Simulation summary

Q: What does r2SCAN give for monoclinic F6NbZn (space group P2_1/c)?
A: The calculated least direct gap is 0.78 eV.

Q: What does spin-polarised G₀W₀@HSE06 (with r2SCAN+U's spin-orbit coupling added) give for monoclinic yttrium nickelate (YNiO3) (space group P2_1/c) (start: HSE06)?
A: The band gap by G0W0 from HSE06 with spin-orbit coupling is 1.52 eV, the splitting of the conduction edge between the spins by G0W0 from HSE06 with spin-orbit coupling is 0.88 eV and the margin from the conduction edge up to the lowest empty d level by G0W0 from HSE06 with spin-orbit coupling is 0.00 eV.

Task: estimate the r2SCAN+rVV10 result for IrTaNbO7 (space group P1).
Answer: formation energy -2.33 eV per atom

Task: estimate the r2SCAN result for hexagonal NiPdSi (space group P-62m).
Answer: bulk modulus 205 GPa

Q: What does r2SCAN+rVV10 give for triclinic O5SiSnZn (space group P-1)?
A: The volume is 11.2 Å³ per atom.

Q: What does r2SCAN give for trigonal Cd4Nb2O9 (space group P3c1)?
A: The volume is 12.8 Å³ per atom.

Task: estimate the r2SCAN result for monoclinic Ta3Te (space group C2/m).
Answer: shear modulus 22 GPa and Young's modulus 56 GPa

Task: estimate the PBEsol result for hexagonal Cr5Si3 (space group P6_3/mcm).
Answer: formation energy -0.30 eV per atom
Measurements on Cr5Si3 (I4/mcm) find a formation enthalpy of -50.5 kcal/mol, or -0.274 eV/atom (298 K).